crystal	symmetry	system	functional	result	lab value
FeSb2O6	P1	-	r²SCAN+U	volumetric mass density 6.10 g/cm^3; energy above the convex hull of competing phases 146 meV/atom	-
Mn5ZrSi8O24	P4/nbm	-	r²SCAN+U	volumetric mass density 3.96 g/cm^3; energy above the convex hull of competing phases 30 meV/atom	-
LiPd2B2	I4/mmm	-	r²SCAN	volumetric mass density 7.03 g/cm^3; energy above the convex hull of competing phases 129 meV/atom; cohesion energy 4.64 eV per atom; electronic DOS g(E_F) 0.26 per eV per atom	-
KCr2SbO6	P6_322	-	r²SCAN	volumetric mass density 4.17 g/cm^3; energy above the convex hull of competing phases 471 meV/atom; cohesion energy 4.38 eV per atom	-
Sr2Zn2O(BO3)2	P312	-	r²SCAN+rVV10	volumetric mass density 4.22 g/cm^3; cohesion energy 5.63 eV per atom	-
stannous sulfide (SnS)	P6_3mc	-	optB86b-vdW	volumetric mass density 4.78 g/cm^3; energy above the convex hull of competing phases 94 meV/atom; electronic DOS g(E_F) 0.08 per eV per atom	SnS (GeS type, Pnma): density 5.19 g/cm³ (X-ray density, X-ray diffraction)
Li2AlRhS4	C2/c	-	r²SCAN	volumetric mass density 3.58 g/cm^3; energy above the convex hull of competing phases 16 meV/atom; cohesion energy 4.21 eV per atom	-
CaY2H6	I4/mmm	-	r²SCAN	volumetric mass density 3.41 g/cm^3; energy above the convex hull of competing phases 21 meV/atom; cohesion energy 3.44 eV per atom; electronic DOS g(E_F) 0.22 per eV per atom	-
orthorhombic caustic soda	-	-	rev-vdW-DF2	volumetric mass density 2.05 g/cm^3; energy above the convex hull of competing phases 9 meV/atom	density 2.03 g/cm³
Y3GaTe6	Fdd2	-	r²SCAN+rVV10	volumetric mass density 5.42 g/cm^3; energy above the convex hull of competing phases 119 meV/atom; cohesion energy 4.35 eV per atom	-
BaV(BO3)2	R-3	-	r²SCAN	volumetric mass density 4.31 g/cm^3; energy above the convex hull of competing phases 46 meV/atom; cohesion energy 6.43 eV per atom	-
Pu2RuPd	P4/mmm	-	GGA-PBE	volumetric mass density 14.04 g/cm^3; energy above the convex hull of competing phases 20 meV/atom; cohesion energy 4.57 eV per atom; electronic DOS g(E_F) 2.94 per eV per atom	-
CuNbS3	Pnma	-	r²SCAN	volumetric mass density 3.94 g/cm^3; energy above the convex hull of competing phases 37 meV/atom; cohesion energy 4.70 eV per atom	-
Cs2MnF5	P4/mmm	-	r²SCAN	volumetric mass density 3.98 g/cm^3; energy above the convex hull of competing phases -29 meV/atom; cohesion energy 4.16 eV per atom	-
ordered Ta0.5Nb0.5Bi	P2_1/m	-	GGA-PBE	volumetric mass density 11.19 g/cm^3; cohesion energy 4.99 eV per atom; electronic DOS g(E_F) 0.96 per eV per atom	-
Fe2IrTcO8	Cmm2	-	r²SCAN	volumetric mass density 7.03 g/cm^3; cohesion energy 5.19 eV per atom; electronic DOS g(E_F) 0.166 per eV per atom	-
NaLi2ScS3	P3m1	-	r²SCAN	volumetric mass density 2.23 g/cm^3; cohesion energy 4.13 eV per atom	-
KHgF3	Pnma	-	r²SCAN+rVV10	volumetric mass density 5.85 g/cm^3; cohesion energy 3.07 eV per atom	-
SrBe2As2	P-3m1	-	GGA-PBE	volumetric mass density 4.41 g/cm^3; cohesion energy 3.58 eV per atom	-
FeMoF6	Imma	-	r²SCAN+U	volumetric mass density 2.89 g/cm^3; energy above the convex hull of competing phases 32 meV/atom	-
RbNbWO6	Ima2	-	r²SCAN	volumetric mass density 5.43 g/cm^3; cohesion energy 6.19 eV per atom	-
La2Ni2I	P2/m	no spin	r²SCAN	volumetric mass density 6.53 g/cm^3; cohesion energy 4.41 eV per atom; electronic DOS g(E_F) 0.64 per eV per atom	-
La2Mn2GaGe3	I-4m2	-	GGA-PBE	volumetric mass density 6.78 g/cm^3; energy above the convex hull of competing phases 9 meV/atom; cohesion energy 4.32 eV per atom; electronic DOS g(E_F) 0.52 per eV per atom	-
LaTa2O6	Cmmm	-	r²SCAN	volumetric mass density 7.96 g/cm^3; energy above the convex hull of competing phases 38 meV/atom; cohesion energy 7.39 eV per atom; electronic DOS g(E_F) 0.29 per eV per atom	-